Within AFQMC on cohesion (against r2SCAN), MgZr(BO3)2 (C2/c, #15) is found to have a cohesive energy correction ΔE_coh from AFQMC of -0.02 eV per atom.

A (100)-oriented surface of ruthenium gallium germanide Ru3GaGe2 (P4/mmm, #123) was studied in DFT-r2SCAN, where its specific surface energy equals 1.86 J m-2.

A (100)-oriented surface of Rb-Cd-In-Bi compound RbCdInBi2 (P2/m, #10) was studied in r2SCAN+rVV10, where its work function φ equals 2.84 eV.

Within DFT-r2SCAN, ζ-V2O5 (element: Li) is found to have a Li insertion capacity of 49 mAh/g.

Within DFT-r2SCAN, the calcium niobium oxide CaNb18O45 (C2/m, #12) is found to have a D_calc of 4.59 g/cc, an energy above the lowest-energy combination of other phases of 34 meV per atom, an atomization energy per atom of 6.72 eV per atom and a density of states at the Fermi level of 0.19 per eV per atom.

AgVF5 (C2/c) was studied in r2SCAN+U (remark: the magnetic order is undecided), where its maximum on-site magnetic moment equals 0.77 μ_B, its magnetisation μ_0M equals 0.00 T and its FM stabilisation energy against the most favourable competing order equals -1 meV per magnetic atom.

the LiLa3HfTiO9(10-12) surface (P3c1, #158) was studied in DFT-r2SCAN, where its specific surface energy equals 1.09 J m-2.

Within PBEsol+DMFT at 600 K with a fixed double counting, L21 Co2CrSi (double counting: fixed, bands: pbesol, kelvin: 600) is found to have a magnetic-ion character at the poorer band edge in DMFT, set to 0 if gapless or if a wide band determines the gap of 0.00 %.

Mg8VO9 (P-31m) was studied in DFT-r2SCAN, where its calculated bandgap energy equals 2.25 eV.

LaTaTcO6 (C2/m) was studied in DFT-r2SCAN, where its modulus of elasticity in shear equals 76 GPa and its Young modulus equals 201 GPa.

BC2N (P-6m2, #187) was studied in r2SCAN+rVV10, where its cell volume per atom equals 8.7 Å³ per atom.

the Ti-Cr-Ir compound TiCr2Ir3 (C2/m, #12) was studied in DFT-r2SCAN, where its net magnetic moment μ equals 0.00 μ_B/atom.